DFT results

Task: estimate the r²SCAN+D3(BJ) result for an Ir substitutional on Ga (Ir_Ga) in beta-GaSe (space group P6_3/mmc) (substituted fraction x = 1/16) (remark: doubtful).
Answer: substitution energy E_sub 2.8 eV

Q: What does DFT (LDA) give for a W substitutional on vanadium (W_V) (9-fold site) in MgV4O10 (space group Amm2) (substituted fraction x = 1/12) (remark: doubtful: it includes the strain energy of another functional's geometry)?
A: The substitution energy E_sub is 2.5 eV.